First-principles data

Task: estimate the r²SCAN result for tetragonal SmMg3Bi (P4/nmm).
Answer: atomic volume 25.6 A^3/atom

Task: estimate the r2SCAN+rVV10 result for monoclinic Rb2Mg3Te4 (Pm).
Answer: ε_s 8.7